We ran HSE06 on r2SCAN geometries on the N vacancy at the threading screw (c-type) dislocation in AlN (P6<sub>3</sub>mc) (Burgers vector [0001], line along [0001], lowest core structure found, one defect per 10.0 Å of line) (remark: not checked against measurements) and found that its most stable charge state at the dislocation core with the Fermi level at mid-gap is 1 e, its equilibrium charge state q in the bulk for E<sub>F</sub> = E<sub>VBM</sub> + E<sub>g</sub>/2 is 1 e, its charge transition level ε(+1/0) at the dislocation core, relative to the bulk VBM is 3.30 eV, its charge transition level ε(0/-1) at the dislocation core, relative to the bulk VBM is 3.34 eV, its bulk defect level (+3/+2) above E<sub>v</sub> is 0.79 eV and its bulk defect level (+2/+1) above E<sub>v</sub> is 0.89 eV. When Zn interstitial in hydrogenated amorphous silicon nitride (a-SiN:H, 20 at.% H) (Fermi level at mid-gap) is calculated with DD-PBE0 on r2SCAN geometries (remark: not checked against measurements; the glass is a bond-switching model; no lower charge was tried; the guest binds to a flaw of the glass in some cells), the ground-state charge state is 0.00 e. When an K atom inserted into amorphous SrTiO<sub>3</sub> (Fermi level at mid-gap) is calculated with PBEsol on r2SCAN geometries (remark: not checked against measurements; a learned potential made the glass), the ground-state charge state is 1 e. When an extra Li atom in amorphous Al3O3N (Fermi level at mid-gap) is calculated with PBEsol on r2SCAN geometries (remark: not checked against measurements; a learned potential made the glass), the ground-state charge state is 1 e. When an extra Cd atom in fluorosilicate glass (SiOF) with 7% F (Fermi level at mid-gap) is calculated with r2SCAN+rVV10 on r2SCAN geometries (remark: not checked against measurements; the glass is a bond-switching model; no lower charge was tried), the ground-state charge state is 0.00 e. When an extra Ru atom in amorphous Hf2Si2O5N2 (Fermi level at mid-gap) is calculated with r2SCAN+rVV10 on r2SCAN geometries (remark: not checked against measurements; a learned potential made the glass), the ground-state charge state is 1 e. When an Mo atom inserted into amorphous La<sub>2</sub>O<sub>3</sub> (Fermi level at mid-gap) is calculated with HSE06 on r2SCAN geometries (remark: not checked against measurements; a learned potential made the glass; this method may prefer other sites), the ground-state charge state is 5 e. We ran DD-PBE0 on r2SCAN geometries on an extra Al atom in amorphous Al3O3N (Fermi level at mid-gap) (remark: not checked against measurements; a learned potential made the glass) and found that its ground-state charge state is 3 e.